compound; space group; case; theory; remark; E_f [eV]
C3 Ge2 Si3 Sn2; #156; neutral lithium interstitial defect (Liᵢ), 30 atoms per supercell, pure elements as reference; DFT (PBE); -; 0.82
A15 niobium-tin; #223; neutral tin vacancy (V_Sn), 32-atom simulation cell, Sn-rich chemical potentials; DFT (PBEsol); -; 4.71
ordered W₀.₅Mo₀.₅Se₂; #187; neutral interstitial tungsten (Wᵢ), 24 atoms per supercell, pure elements as reference; DFT (LDA); doubtful: it includes the strain energy of another functional's geometry; 3.90
ordered In₀.₂Ga₀.₈P; #8; neutral phosphorus vacancy (V_P) (site 3 of 5), 30 atoms per supercell, pure elements as reference; DFT (PBE); doubtful: it includes the strain energy of another functional's geometry; 2.88
MgO; Pm-3n; neutral Mg interstitial, 24-atom cell, Mg-rich; MACE-MPA-0 (machine-learned potential); -; 1.98
ordered TaMoS₀.₅Se₃.₅; #156; neutral molybdenum vacancy (V_Mo) (site 2 of 2), 36 atoms per supercell, pure elements as reference; rVV10; doubtful: it includes the strain energy of another functional's geometry; 4.71
Pb5 Se8 Sn3; #10; neutral antisite selenium on the lead sublattice (Se_Pb) (site 3 of 3), 32 atoms per supercell, pure elements as reference; DFT (PBEsol); doubtful; 2.17
NaLiTaNbO6; R3; neutral O vacancy (3-fold site), 40-atom cell, from the pure elements; DFT (PBE); doubtful: it includes the strain energy of another functional's geometry; 6.04
C2 Nb1 Si1; #186; neutral antisite carbon on the silicon sublattice (C_Si), 32 atoms per supercell, pure elements as reference; DFT (r2SCAN); -; 4.43
ferroelectric LiTaO3; R3c; neutral Li-on-Ta antisite, 40-atom cell, from the pure elements; SevenNet-0+D3(BJ) (machine-learned potential); -; 12.23
C1 Hf7 N7 Zr1; #1; neutral nitrogen vacancy (V_N) (site 1 of 7), 32 atoms per supercell, pure elements as reference; DFT (r2SCAN); doubtful: it includes the strain energy of another functional's geometry; 3.42
Ga4N2PAs; P3m1; neutral Ga-on-P antisite, 32-atom cell, from the pure elements; DFT (PBEsol); doubtful: it includes the strain energy of another functional's geometry; 1.57
ordered Sn₀.₅Ge₀.₅S₀.₅Se₀.₅; #160; neutral selenium vacancy (V_Se), 28 atoms per supercell, pure elements as reference; DFT (PBEsol); doubtful; 2.16
ordered In₀.₅Ga₀.₅AlO₃; #146; neutral antisite indium on the gallium sublattice (In_Ga), 40 atoms per supercell, pure elements as reference; SevenNet-0 (machine-learned potential); -; 1.12
WC; R3m; neutral C vacancy (site 1 of 2), 28-atom cell, C-rich; PET-MAD-S 1.6 (machine-learned potential); doubtful: it includes the strain energy of another functional's geometry; -0.39
Al2 N3 Sc1; #71; neutral aluminum vacancy (V_Al), 30 atoms per supercell, pure elements as reference; MACE-MPA-0 (machine-learned potential); -; 5.30
ordered Cd₀.₇₅Zn₀.₂₅S; #1; neutral antisite cadmium on the zinc sublattice (Cd_Zn), 32 atoms per supercell, pure elements as reference; MACE-MPA-0 (machine-learned potential); -; 0.25
Ni2 Pd3 Pt1 Si3; #38; neutral palladium vacancy (V_Pd) (site 2 of 2), 36 atoms per supercell, pure elements as reference; DFT (PBEsol); -; 1.81
neodymium hexaboride; #221; neutral neodymium vacancy (V_Nd), 28-atom simulation cell, B-rich chemical potentials; MACE-MPA-0 (machine-learned potential); -; 0.61
ordered Sn₀.₂₅Si₀.₂₅Ge₀.₅; #156; neutral tin vacancy (V_Sn) (site 3 of 3), 36 atoms per supercell, pure elements as reference; DFT (PBEsol); doubtful: it includes the strain energy of another functional's geometry; 2.32
Ag1 Al1; #6; neutral antisite aluminum on the silver sublattice (Al_Ag) (site 3 of 4), 32-atom simulation cell, Ag-rich chemical potentials; PET-OMAD-S (machine-learned potential); -; 0.30
ordered Zr₀.₇₅Ti₀.₂₅C; #221; neutral zirconium vacancy (V_Zr), 32 atoms per supercell, pure elements as reference; DFT (LDA); doubtful: it includes the strain energy of another functional's geometry; 9.79
2H-MoTe2; P63/mmc; neutral Mo vacancy, 24-atom cell, Mo-rich; PET-OMAD-S (machine-learned potential); doubtful: it includes the strain energy of another functional's geometry; 2.73
La1 Sb1 Sc1; #139; neutral antisite scandium on the lanthanum sublattice (Sc_La), 30 atoms per supercell, pure elements as reference; DFT (PBEsol); -; 0.74
Ge4 Si1 Sn1; #156; neutral copper interstitial defect (Cuᵢ), 54 atoms per supercell, pure elements as reference; DFT (LDA); doubtful: it includes the strain energy of another functional's geometry; 1.03
Al2 C3 Ti5; #166; neutral antisite aluminum on the titanium sublattice (Al_Ti) (site 3 of 3), 40 atoms per supercell, pure elements as reference; SevenNet-0 (machine-learned potential); -; 1.76
ordered Ge₁.₅Si₁.₅N₄; #5; neutral silicon vacancy (V_Si) (site 1 of 2), 28 atoms per supercell, pure elements as reference; PBE+D3; doubtful: it includes the strain energy of another functional's geometry; 9.88
beta-cobalt aluminide; -; neutral antisite cobalt on the aluminum sublattice (Co_Al), 32-atom simulation cell, Co-rich chemical potentials; SevenNet-0 (machine-learned potential); -; 0.39
Mg2 N2 Sr1; #164; neutral interstitial strontium (Srᵢ), 30 atoms per supercell, pure elements as reference; DFT (r2SCAN); doubtful: it includes the strain energy of another functional's geometry; 7.53
Bi2 Sb4 Te9; -; neutral tellurium vacancy (V_Te) (site 8 of 9) in a sheet, 30 atoms per supercell, pure elements as reference; DFT (r2SCAN); -; 1.41
B27 titanium monosilicide; -; neutral silicon vacancy (V_Si), 32-atom simulation cell, Ti-rich chemical potentials; DFT (PBE); -; 1.18
Al6 As7 Ga1; #8; neutral antisite arsenic on the aluminum sublattice (As_Al) (site 3 of 6), 42 atoms per supercell, pure elements as reference; DFT (PBE); -; 2.23